Calculated properties

In2Ga2Al3As7 (I-4m2); PBEsol; calculated density 4.765 g/cc; mean NN distance 2.487 Å; lattice parameter a 4.095 Å; length of lattice vector c 40.51 Å; avg. NN distance at the As site (4 neighbors) 2.508 Å